- a-SiO2 (4.1 OH/nm²), C atom (in C10H31N5Ta; bonded to 3 H and N; one of 10 alike) of reacted Ta(NMe2)5 (turned into C10H31N5Ta (with H from the slab, on O)), surface concentration Γ = 0.69 nm⁻²: r²SCAN ΔSCF on r²SCAN+rVV10 geometries (remark: not checked against measurements; one small patch, and a learned potential made the glass; the surface is metastable, as it has a lower form; other products may be lower) core-level C 1s binding-energy shift (relative to C bonded to 3 H and N in gaseous Ta(NMe2)5) 0.01 eV, initial-state part of the C 1s shift (relative to C bonded to 3 H and N in gaseous Ta(NMe2)5) 0.53 eV, final-state (screening) part of the C 1s shift (relative to C bonded to 3 H and N in gaseous Ta(NMe2)5) -0.52 eV
- amorphous HfO2 surface at a coverage of 6.7 F atoms per nm², C atom (bonded to H and 2 C; one of 5 alike) of intact adsorbed aniline, surface concentration Γ = 0.84 nm⁻²: r²SCAN ΔSCF on r²SCAN+rVV10 geometries (remark: not checked against measurements; one small patch, and a learned potential made the glass; the surface is metastable, as it has a lower form) core-level C 1s binding-energy shift (relative to C bonded to H and 2 C in gaseous aniline, 1.39 and 1.39 Å from its heavy neighbours) 0.66 eV, initial-state part of the C 1s shift (relative to C bonded to H and 2 C in gaseous aniline, 1.39 and 1.39 Å from its heavy neighbours) 1.72 eV, final-state (screening) part of the C 1s shift (relative to C bonded to H and 2 C in gaseous aniline, 1.39 and 1.39 Å from its heavy neighbours) -1.06 eV
- Mo(110) slab with a p(2×1) array of O adatoms in threefold-coordinated hollows (½ monolayer), C atom (bonded to H, O and C, and to 2 Mo of the surface) of intact adsorbed butanal, surface concentration Γ = 0.89 nm⁻²: PBEsol ΔSCF on r²SCAN+rVV10 geometries (remark: not checked against measurements) core-level C 1s binding-energy shift (relative to C bonded to H, O and C in gaseous butanal, after adding the adsorbate-free surface's work function) -3.39 eV
- clean α-Al2O3(0001), C atom (bonded to 3 H and C; C-C 1.55 Å; one of 3 alike) of intact adsorbed W(NtBu)2(NMe2)2, surface concentration Γ = 0.73 nm⁻²: PBEsol ΔSCF on r²SCAN+rVV10 geometries (remark: not checked against measurements) core-level C 1s binding-energy shift (relative to C bonded to 3 H and C in gaseous W(NtBu)2(NMe2)2) 0.86 eV
- clean Si(100)-p(2×2) surface with asymmetric dimers, C atom (bonded to 3 H and C; C-C 1.53 Å; one of 2 alike) of intact adsorbed AlEt3, surface concentration Γ = 0.85 nm⁻²: PBEsol ΔSCF on r²SCAN+rVV10 geometries (remark: not checked against measurements; at best metastable, as a reacted form is lower) EB(C 1s) − EB(C 1s of C bonded to 3 H and C in gaseous AlEt3) -1.45 eV
- bare Ru(0001) surface, C atom (bonded to 3 H and N; one of 2 alike) of intact adsorbed 1,3-dimethylimidazol-2-ylidene, surface concentration Γ = 0.99 nm⁻²: r²SCAN ΔSCF on r²SCAN+rVV10 geometries (remark: not checked against measurements) core-level C 1s binding-energy shift (relative to C bonded to 3 H and N in gaseous IMe, after adding the adsorbate-free surface's work function) -0.74 eV, initial-state part of the C 1s shift (relative to C bonded to 3 H and N in gaseous IMe, after adding the adsorbate-free surface's work function) 1.75 eV, final-state (screening) part of the C 1s shift (relative to C bonded to 3 H and N in gaseous IMe, after adding the adsorbate-free surface's work function) -2.49 eV
- SiO2/4H-SiC (polar faces), C atom (bonded to 4 Si at 1.85 to 1.88 Å; 4.0 Å into the 4H-SiC from the interface at the Si face (0001) of 4H-SiC) in a stack: r²SCAN ΔSCF on HSE06 geometries (remark: atoms' shifts narrowly missed their lab check; one small model of the interface) C 1s binding energy shift relative to the average inside the 4H-SiC -0.29 eV
- clean RuAl(110), C atom (in C10H9Ru; bonded to H and 2 C, and to 2 Ru of the surface) of reacted RuCp2 (split into C10H9Ru (on Al and Ru) and H (on Ru)), surface concentration Γ = 1.00 nm⁻²: RPBE ΔSCF on r²SCAN+rVV10 geometries (remark: not checked against measurements; other products may be lower) vacuum-referenced C 1s binding-energy shift (work function of the adsorbate-free surface added) vs. C bonded to H, 2 C and Ru in gas-phase bis(cyclopentadienyl)ruthenium -0.73 eV
- clean TiN(100), C atom (bonded to 2 H and 2 C; 2.9 Å above the adsorbate-free surface's top heavy atom) of intact adsorbed butanal, surface concentration Γ = 0.86 nm⁻²: r²SCAN ΔSCF on r²SCAN+rVV10 geometries (remark: not checked against measurements; the hole is probably overscreened in this small cell) core-level C 1s binding-energy shift (relative to C bonded to 2 H and 2 C in gaseous butanal, 1.52 and 1.52 Å from its heavy neighbours, after adding the adsorbate-free surface's work function) -2.59 eV, final-state (screening) part of the C 1s shift (relative to C bonded to 2 H and 2 C in gaseous butanal, 1.52 and 1.52 Å from its heavy neighbours, after adding the adsorbate-free surface's work function) -2.19 eV
- pristine NiSi(010) in the Pnma setting with b as the smallest lattice parameter, C atom (bonded to 2 C and O, and to Si of the surface) of intact adsorbed acetylacetone (enol), surface concentration Γ = 0.89 nm⁻²: RPBE ΔSCF on r²SCAN+rVV10 geometries (remark: not checked against measurements; the thin slab distorts; the surface is metastable, as it has a lower form) core-level C 1s binding-energy shift (relative to C bonded to O and 2 C in gaseous Hacac, 1.25, 1.43 and 1.50 Å from its heavy neighbours, after adding the adsorbate-free surface's work function) -2.05 eV
- bare W(110) surface, C atom (in C4H9S; bonded to 2 H, C and S) of reacted BuSH (split into C4H9S (on W) and H (on W)), surface concentration Γ = 0.88 nm⁻²: PBEsol ΔSCF on r²SCAN+rVV10 geometries (remark: not checked against measurements; other products may be lower) core-level C 1s binding-energy shift (relative to C bonded to 2 H, C and S in gaseous BuSH, after adding the adsorbate-free surface's work function) -1.45 eV
- C [Fd-3m], Ge–O complex (Ge_C–O_C), charge -2, atom: C with 3 C at 1.45 to 1.54 Å and 1 Ge at 2.21 Å, 2.0 Å from the defect: HSE06 ΔSCF on r²SCAN geometries (remark: such values missed their lab check) ΔBE(C 1s) vs. defect-free bulk -4.71 eV
- clean Si-Co-Si trilayer-terminated CoSi2(111), C atom (bonded to 3 H and Al; one of 2 alike) of intact adsorbed AlMe2(OiPr), surface concentration Γ = 0.91 nm⁻²: PBEsol ΔSCF on r²SCAN+rVV10 geometries (remark: not checked against measurements; at best metastable, as a reacted form is lower) ΔEB(C 1s) relative to C bonded to 3 H and Al in AlMe2(OiPr)(g), after adding the adsorbate-free surface's work function Φ -1.71 eV
- Ir(111) surface with a 1/4 ML (2×2) oxygen overlayer in fcc hollow sites, C atom (in C3H5O; bonded to 2 H and 2 C) of reacted EtCOOH (split into C3H5O (on Ir and O) and OH (on Ir)), surface concentration Γ = 0.98 nm⁻²: r²SCAN ΔSCF on r²SCAN+rVV10 geometries (remark: not checked against measurements; other products may be lower) core-level C 1s binding-energy shift (relative to C bonded to 2 H and 2 C in gaseous EtCOOH, after adding the adsorbate-free surface's work function) -1.11 eV, initial-state part of the C 1s shift (relative to C bonded to 2 H and 2 C in gaseous EtCOOH, after adding the adsorbate-free surface's work function) 0.69 eV, final-state (screening) part of the C 1s shift (relative to C bonded to 2 H and 2 C in gaseous EtCOOH, after adding the adsorbate-free surface's work function) -1.80 eV
- bare a-InGaZnO4, C atom (bonded to H, O and 2 C) of intact adsorbed AlMe2(OiPr), surface concentration Γ = 0.86 nm⁻²: r²SCAN ΔSCF on r²SCAN+rVV10 geometries (remark: not checked against measurements; one small patch, and a learned potential made the glass) C 1s XPS chemical shift vs. C bonded to H, O and 2 C in gaseous dimethylaluminium isopropoxide 0.14 eV, initial-state part of the C 1s shift (relative to C bonded to H, O and 2 C in gaseous AlMe2(OiPr)) 1.23 eV, final-state (screening) part of the C 1s shift (relative to C bonded to H, O and 2 C in gaseous AlMe2(OiPr)) -1.09 eV
- bare Rh(111) surface, C atom (bonded to 2 F, and to 2 Rh of the surface) of intact adsorbed CF2, surface concentration Γ = 1.01 nm⁻²: RPBE ΔSCF on r²SCAN+rVV10 geometries (remark: not checked against measurements) ΔBE(C 1s) vs. C bonded to 2 F in gas-phase CF2, after adding the work function Φ of the adsorbate-free surface -5.98 eV